With r2SCAN+rVV10, we obtain for substitutional Ti on the Te site in freestanding 2H-MoTe2 monolayer a most stable charge state for E_F at midgap of 0.00 e. Calculations on the elementary step cyclo[C(CHCH3)CHCHCHCH]* → cyclo[C(CHCH2)CHCHCHCH]* + H* on the Ir(111) surface with rev-vdW-DF2 (remark: not checked against measurements) yield a reaction energy with each species adsorbed separately of -0.11 eV. Calculations on an inhibitor layer of butylamine (bound by BuNH2 → C4H10N* + ½ H2) on bare Cu(111) (1.48 nm² cell) with optB88-vdW//r2SCAN+rVV10 (remark: r2SCAN+rVV10 missed its lab check on layers' densities and losses) yield a differential reaction energy per molecule between coverages of 0 and 0.7 nm⁻² of -0.24 eV, a differential reaction energy per molecule between coverages of 0.7 and 1.3 nm⁻² of -0.29 eV, a differential reaction energy per molecule between coverages of 1.3 and 2 nm⁻² of -0.50 eV, a differential reaction energy per molecule between coverages of 2 and 2.7 nm⁻² of -0.41 eV, a differential reaction energy per molecule between coverages of 2.7 and 3.4 nm⁻² of -0.32 eV and a differential reaction energy per molecule between coverages of 3.4 and 4 nm⁻² of -0.48 eV. With ωB97X-D3(BJ), we obtain for gaseous C5Me5H (name: pentamethylcyclopentadiene) a ZPE of 6.367 eV. With HSE06 ΔSCF on r2SCAN+rVV10 geometries, we obtain for a Br atom (in Br3Ti; bonded to Ti, and to Si of the surface; one of 2 alike) of reacted TiBr4 (split into Br3Ti (on Si) and Br (on Si)) on bare Si(100), with buckled dimers (p(2×2)) (coverage 0.85 per nm²) (remark: not checked against measurements; other products may be lower) a ΔBE(Br 3d5/2) vs. Br bonded to Ti in TiBr4(g) of -1.13 eV. Calculations on the gas-phase reaction SiH3(NEtMe) → SiH2(NEtMe) + H with a collision-limit estimate on ωB97M-V//PBE0-D3(BJ) (remark: not checked against measurements) yield a maximum possible log10 k∞ at 200 °C, k∞ in s⁻¹ of -24.6, a maximum possible log10 k∞ at 300 °C, k∞ in s⁻¹ of -17.4 and a maximum possible log10 k∞ at 400 °C, k∞ in s⁻¹ of -12.3. With HISS, we obtain for an interstitial O2 molecule in amorphous In-Ga-Zn oxide (In:Ga:Zn = 10:1:1) (at a site beside a void where it rests at charge 0 as a triplet O2 molecule, with O bonded to no metal, and O bonded to no metal, Fermi level at the conduction band minimum, against O2 gas) (remark: a learned potential made the glass; not checked against measurements, and a related check on crystals missed; without dispersion; one site in one model; includes a lasting rearrangement of the glass) a charged-state formation energy (q = -2) of -0.42 eV. Calculations on near-interface V_N, Si3N4 on the polar faces of Al0.25Ga0.75N (0.8 Å deep in Al0.25Ga0.75N from interface 2, the N-polar (000-1) face of Al0.25Ga0.75N in contact with Si3N4, coordinated by 3 Ga and 1 Si) with HSE06 hybrid DFT (remark: one site in one model; this method missed its lab check) yield an isotropic HFCC (69Ga) of the atom with the largest spin population, charge state +2 of 201.4 MHz. Calculations on the reaction SiHI2* → SiHI* + I* on Si-terminated ZrSi2(021) (axes c < a < b) with RPBE//rev-vdW-DF2 (remark: not checked against measurements) yield a reaction energy with each species adsorbed separately of -0.81 eV. Calculations on an O atom (bonded to 1 In, 1 Ga and 1 Zn at 1.79 to 2.14 Å) in amorphous InGaZnO4 (a-InGaZnO4) (melt-quench model no. 5, without defects) with r2SCAN with semicore states (remark: such values missed their lab check; a learned potential made the glass) yield a nuclear quadrupole coupling constant C_Q of ¹⁷O of 5.50 MHz. Calculations on an O atom (in C3H6O2; bonded to H and C; donating an H bond to O) of reacted EtCOOH (turned into C4H9O2 (with CH3 from the slab, on Si)) on amorphous SiO2 with 4.1 Si-CH3 per nm² (coverage 0.69 per nm²) with HSE06 ΔSCF on r2SCAN+rVV10 geometries (remark: not checked against measurements; one small patch, and a learned potential made the glass; other products may be lower) yield a core-level O 1s binding-energy shift (relative to O bonded to H and C in gaseous EtCOOH) of -2.12 eV. With DFT (PBEsol), we obtain for an adsorbed aluminum cluster of 6 atoms on clean MgO(100) (best structure from the search, no reaction with the substrate) (remark: the same calculation in r2SCAN+rVV10 missed its lab check) an energy gain per atom on clustering of isolated adatoms (positive if clustering is favorable) of 1.30 eV, an E_(N−1) + E_1 − E_N (adsorbed clusters and isolated adatom) of 1.41 eV, an energy per atom above the bulk-metal reference of 1.10 eV, a binding energy per atom relative to free atoms (positive = bound) of 2.70 eV, an E_frag (4 + 2 atoms, fragments adsorbed) of 1.28 eV and an E_frag (3 + 3 atoms, fragments adsorbed) of 2.28 eV.